DFT results

compound & symmetry & case & method & remark & result \\
\hline
Rb$_{3}$KCu$_{2}$Sb$_{2}$ & Pm, monoclinic & uniaxially strained by -3.6% along [100], zero transverse strain & r2SCAN meta-GGA & - & average nearest-neighbor distance ⟨d$_{NN}$⟩ 3.026 Å; minimum first-shell distance around K 3.555 Å; maximum distance from K to its first-shell neighbors 4.556 Å \\
Sr$_{2}$ZrAu$_{3}$Sb$_{4}$ & P$\bar{4}$m2, tetragonal & at the lattice parameters of Sr$_{2}$ZrPd$_{3}$Sb$_{4}$ & DFT (PBEsol) & - & average nearest-neighbor distance ⟨d$_{NN}$⟩ 2.831 Å; mean radius of the first coordination shell around the gold site 2.747 Å \\
Zr$_{6}$RuC & P$\bar{1}$, triclinic & at the lattice parameters of Zr$_{6}$RuO & r2SCAN meta-GGA & - & average nearest-neighbor distance ⟨d$_{NN}$⟩ 2.296 Å; mean bond length between the C site and its 6 nearest neighbours 2.265 Å \\
MoPt3Cu2 & P4/mmm & +1% biaxial strain in the (001) plane, other dimensions held & r2SCAN meta-GGA & - & average nearest-neighbor distance ⟨d$_{NN}$⟩ 2.678 Å; minimum first-shell distance around Cu 2.635 Å; maximum distance from Cu to its first-shell neighbors 2.796 Å \\
Zr2Hf2PtSe10 & P3m1 & +1.5% uniaxial strain along [11-20], other dimensions held & r2SCAN+rVV10 & - & average nearest-neighbor distance ⟨d$_{NN}$⟩ 2.645 Å; minimum first-shell distance around Se 2.522 Å; maximum distance from Se to its first-shell neighbors 2.698 Å \\
tetragonal CaTiO$_{3}$ & I4/mcm, tetragonal & shear strain of +0.75% between the [100] and [001] directions & HSE06 hybrid DFT & - & average nearest-neighbor distance ⟨d$_{NN}$⟩ 2.039 Å; minimum first-shell distance around Ca 2.435 Å; maximum distance from Ca to its first-shell neighbors 2.693 Å \\
A7 P & - & uniaxially strained by +1% along [1$\bar{1}$00], zero transverse strain & r2SCAN+D3(BJ) & - & average nearest-neighbor distance ⟨d$_{NN}$⟩ 2.286 Å; minimum first-shell distance around P 2.286 Å; maximum distance from P to its first-shell neighbors 2.307 Å \\
B$_{2}$NSb & - & nanosheet, biaxial in-plane strain ε = +1.5% & r2SCAN meta-GGA & - & average nearest-neighbor distance ⟨d$_{NN}$⟩ 1.660 Å; vertical distance between the top and bottom atoms 2.707 Å; minimum first-shell distance around N 1.469 Å; maximum distance from N to its first-shell neighbors 1.476 Å \\
Ti$_{2}$V$_{2}$SiGe & I4mm, tetragonal & at the lattice parameters of Hf$_{2}$V$_{2}$SiGe & r2SCAN meta-GGA & - & average nearest-neighbor distance ⟨d$_{NN}$⟩ 2.639 Å; mean radius of the first coordination shell around the titanium site 2.919 Å \\
Ag$_{7}$Sn$_{2}$ & P$\bar{3}$m1, trigonal & at the lattice parameters of Ag$_{7}$Al$_{2}$ & r2SCAN meta-GGA & - & average nearest-neighbor distance ⟨d$_{NN}$⟩ 2.763 Å; mean bond length between the Sn site and its 8 nearest neighbours 2.796 Å \\
CsAg2OCl & P4/mmm & on the lattice of CsK2OCl & DFT (PBEsol) & - & average nearest-neighbor distance ⟨d$_{NN}$⟩ 2.799 Å; mean bond length between the Ag site and its 2 nearest neighbours 2.516 Å \\
MoNi3Cu4 & P-4m2 & on the lattice of CoNi3Cu4 & DFT (PBEsol) & - & average nearest-neighbor distance ⟨d$_{NN}$⟩ 2.445 Å; mean bond length between the Mo site and its 12 nearest neighbours 2.511 Å \\
Hf$_{4}$CoNi$_{3}$Ge$_{4}$ & I$\bar{4}$2m, tetragonal & +2% (001) biaxial strain, out-of-plane dimension fixed & r2SCAN meta-GGA & - & average nearest-neighbor distance ⟨d$_{NN}$⟩ 2.565 Å; minimum first-shell distance around Co 2.468 Å; maximum distance from Co to its first-shell neighbors 2.788 Å \\
CsAgO & I4/mmm, tetragonal & at the lattice parameters of CsAuO & HSE06 hybrid DFT & - & average nearest-neighbor distance ⟨d$_{NN}$⟩ 2.365 Å; mean bond length between the Ag site and its 2 nearest neighbours 2.053 Å \\
Y3CoTe & P21/m & +3% shear strain between [010] and [100] & r2SCAN meta-GGA & - & average nearest-neighbor distance ⟨d$_{NN}$⟩ 2.838 Å; minimum first-shell distance around Te 3.137 Å; maximum distance from Te to its first-shell neighbors 3.341 Å \\
Cs$_{6}$BiSbSe$_{6}$ & R3m, rhombohedral & at the lattice parameters of Cs$_{6}$BiSbTe$_{6}$ & r2SCAN meta-GGA & - & average nearest-neighbor distance ⟨d$_{NN}$⟩ 3.056 Å; mean radius of the first coordination shell around the selenium site 2.629 Å \\
Ti4GeC2Se & P-6m2 & on the lattice of Ti4SnC2Se & r2SCAN meta-GGA & - & average nearest-neighbor distance ⟨d$_{NN}$⟩ 2.322 Å; mean bond length between the Ge site and its 12 nearest neighbours 3.035 Å \\
Hf3Pt2NiAl3 & P-62m & +2.4% uniaxial strain along [0001], other dimensions held & r2SCAN meta-GGA & - & average nearest-neighbor distance ⟨d$_{NN}$⟩ 2.642 Å; minimum first-shell distance around Hf 2.804 Å; maximum distance from Hf to its first-shell neighbors 3.099 Å \\
Fe$_{3}$Ir$_{2}$PdNi$_{6}$ & Pmm2, orthorhombic & at the lattice parameters of Fe$_{3}$Co$_{2}$PdNi$_{6}$ & DFT (PBEsol) & - & average nearest-neighbor distance ⟨d$_{NN}$⟩ 2.459 Å; mean bond length between the Ir site and its 12 nearest neighbours 2.521 Å \\
Ba$_{2}$Pt$_{2}$Pd$_{2}$As$_{3}$ & I$\bar{4}$m2, tetragonal & at the lattice parameters of Ba$_{2}$Pt$_{2}$Pd$_{2}$P$_{3}$ & r2SCAN meta-GGA & - & average nearest-neighbor distance ⟨d$_{NN}$⟩ 2.627 Å; mean radius of the first coordination shell around the arsenic site 2.538 Å \\
Sc2CuC2 & C2/m & -3% uniaxial strain along [001], other dimensions held & r2SCAN meta-GGA & - & average nearest-neighbor distance ⟨d$_{NN}$⟩ 2.021 Å; minimum first-shell distance around Sc 2.178 Å; maximum distance from Sc to its first-shell neighbors 2.396 Å \\
GaSc$_{2}$N$_{3}$ & Amm2, orthorhombic & at the lattice parameters of GaAl$_{2}$N$_{3}$ & r2SCAN meta-GGA & - & average nearest-neighbor distance ⟨d$_{NN}$⟩ 1.890 Å; mean radius of the first coordination shell around the scandium site 1.959 Å \\
SnSe & Cmcm, orthorhombic & at the lattice parameters of PbSe & r2SCAN+rVV10 & - & average nearest-neighbor distance ⟨d$_{NN}$⟩ 2.693 Å; mean bond length between the Sn site and its 5 nearest neighbours 3.009 Å \\
In3N2Sb & P31m & +2% uniaxial strain along [0001], other dimensions held & r2SCAN meta-GGA & - & average nearest-neighbor distance ⟨d$_{NN}$⟩ 2.302 Å; minimum first-shell distance around N 2.154 Å; maximum distance from N to its first-shell neighbors 2.345 Å \\
Hg4Ag & I4/m & - & r2SCAN meta-GGA & doubtful & average nearest-neighbor distance ⟨d$_{NN}$⟩ 3.047 Å; a 6.977 Å; unit-cell parameter c 4.749 Å \\
Sr2InBi5 & Cmmm & +6.75% shear strain between [100] and [010] & r2SCAN meta-GGA & - & average nearest-neighbor distance ⟨d$_{NN}$⟩ 3.417 Å; minimum first-shell distance around Sr 3.418 Å; maximum distance from Sr to its first-shell neighbors 3.689 Å \\
MgSc2S4 & R-3m & on the lattice of MgAl2S4 & HSE06+D3 & - & average nearest-neighbor distance ⟨d$_{NN}$⟩ 2.367 Å; mean bond length between the Sc site and its 4 nearest neighbours 2.381 Å \\
Ba$_{2}$Y$_{2}$O$_{5}$ & C2/m, monoclinic & at the lattice parameters of Ba$_{2}$Sc$_{2}$O$_{5}$ & r2SCAN meta-GGA & - & average nearest-neighbor distance ⟨d$_{NN}$⟩ 2.200 Å; mean bond length between the Y site and its 5 nearest neighbours 2.153 Å \\
CuO$_{2}$F & C222$_{1}$, orthorhombic & -3% (001) biaxial strain, out-of-plane dimension fixed & r2SCAN+D3(BJ) & - & average nearest-neighbor distance ⟨d$_{NN}$⟩ 1.589 Å; minimum first-shell distance around F 1.882 Å; maximum distance from F to its first-shell neighbors 1.882 Å \\
As$_{2}$SO$_{2}$ & C2, monoclinic & +4.5% (001) biaxial strain, out-of-plane dimension fixed & HSE06+D3 & - & average nearest-neighbor distance ⟨d$_{NN}$⟩ 1.894 Å; minimum first-shell distance around O 1.796 Å; maximum distance from O to its first-shell neighbors 1.807 Å \\
MgMnF$_{6}$ & Fm$\bar{3}$m, cubic & ↑↓↑↓ spin order & DFT (PBEsol) & - & average nearest-neighbor distance ⟨d$_{NN}$⟩ 1.823 Å \\
CsCl-type FeSi & - & +1.5% (111) biaxial strain, out-of-plane dimension fixed & r2SCAN meta-GGA & - & average nearest-neighbor distance ⟨d$_{NN}$⟩ 2.361 Å; minimum first-shell distance around Fe 2.361 Å; maximum distance from Fe to its first-shell neighbors 2.393 Å \\